First-principles data

compound; symmetry; case; functional; result
tetragonal MgHgSe₂(110); I4̄2d, No. 122; 6.4 Å slab; HSE12; electron affinity χ 3.70 eV
hexagonal TaNiGa(101̄0); P6̄2m, No. 189; 21.7 Å slab; BEEF-vdW; mean density of states in a window of roughly ±0.2 eV centred on EF 0.660 states/eV per atom
Sr4AsPClBr; P2/m; -; PET-OMAD-S (machine-learned potential); "transverse acoustic velocity vT in polycrystalline form 2.206 km/s; ΘD (elastic) 233.2 K"
Ni4ZnAl; C2/m; (100) surface, 15.3 Å film; GAM; work function 4.31 eV
YFe6Ga6; Immm; neutral Fe vacancy (site 2 of 2), 26-atom cell; PBEsol+DMFT; "max. long-lived d moment (PM state) 1.424 μ_B; largest instantaneous d-shell magnetic moment 2.151 μ_B"
Cr2RhN; R3m; (11-20) surface, 6.7 Å film; r2SCAN+rVV10; "mean density of states in a window of roughly ±0.2 eV centred on EF 0.792 states/eV per atom; spin polarization around the Fermi energy 42.01 %; maximum local spin moment 2.962 μ_B"
NiAgCu2; R3m; (11-20) surface, 6.6 Å film; r²SCAN; magnetic moment 0.16 μB/atom
triclinic MgPb₇Se₈; P1̄, No. 2; -; RS-DDH+SOC; "theoretical largest Eg near the Fermi energy 0.303 eV; theoretical ε(lowest unoccupied) − ε(highest occupied) 0.303 eV"